1. ZnWS4 [C2/c]: rVV10 enthalpy of formation -0.52 eV atom⁻¹
2. Al3 Nb2 Pd6 Ta1 [#65]: LDA (remark: doubtful: it includes the strain energy of another functional's geometry) enthalpy of formation -0.63 eV atom⁻¹